LAK on r2SCAN geometries predicts that Si3Ge in the P-4m2 structure with 3.12% substitution of Ge by As (3.8×10²⁰ cm⁻³) (ordered alloy, periodic array of neutral dopants, at the undoped r2SCAN lattice, no spin-orbit coupling) (remark: the same calculation in HSE06 missed its lab check) has a free-carrier optical mass for light polarised along c (rigid-band host, equal electron concentration) of 0.368 m_e and a Drude effective mass transverse to the c axis of the dopant-free host with the same number of electrons in rigid bands of 0.487 m_e.
PBE0-D3(BJ)//ωB97X-D3(BJ) predicts that the reactant complex of the gas-phase reaction HfCpCl3 + Si(NH2)(OSiH3)3 → Hf(NH2)CpCl2 + SiCl(OSiH3)3 (singlet; second reactant: a molecular model of an amino group on oxide; surface modeled: silicon oxynitride) (remark: not checked against measurements) has a relative enthalpy ΔH at 298 K (isolated reactants taken as zero) of -87.1 kJ/mol.
transition-state theory on HSE06-D3(BJ)//r2SCAN+rVV10 gives the reaction Hf(NEtMe)4 → HfC12H32N4(H)* (in which the surface's O-H bond parts, with what it took from the surface in brackets; Hf(NEtMe)4 = tetrakis(ethylmethylamido)hafnium) at a full inhibitor layer of aniline (bound by aniline + OH* → C6H6N* + H2O; 4.2 per nm²), less one molecule per cell, on amorphous HfO2 with 6.7 OH per nm² (1.19 nm² cell, gas at 10 Pa) (remark: not checked against measurements; crowded by its periodic images; one patch of a glass that a learned potential made; with estimated vibrations) an Ea(from adsorbed state, 250 °C) in the Arrhenius rate law of 0.24 eV, a log10 k_fwd (k_fwd in s⁻¹, adsorbed reactant) at 250 °C of 8.7 and a log10 of the forward turnover frequency in s⁻¹ at 250 °C, neglecting the reverse reaction of 1.2.
r2SCAN ΔSCF on r2SCAN+rVV10 geometries gives a C atom (in C9H21O6Ti; bonded to 3 H and C; one of 6 alike) of the adsorbed product of the step O-Ti(OiPr)3* + O3 → O-Ti(OiPr)2(OCMe2-OOOH)* (earlier: Ti(OiPr)4 binds at O-H and loses OiPr as iPrOH) on (001)-oriented anatase TiO2 after surface hydroxylation (4.7 × 10¹⁴ terminal OH groups/cm²) (coverage 0.78 per nm²) (remark: not checked against measurements; the real surface's full reconstruction is left out; the product may have lower forms) a core-level C 1s binding-energy shift (relative to C bonded to 3 H and C in gaseous Ti(OiPr)4) of -0.29 eV, an initial-state part of the C 1s shift (relative to C bonded to 3 H and C in gaseous Ti(OiPr)4) of 0.50 eV and a final-state (screening) part of the C 1s shift (relative to C bonded to 3 H and C in gaseous Ti(OiPr)4) of -0.79 eV.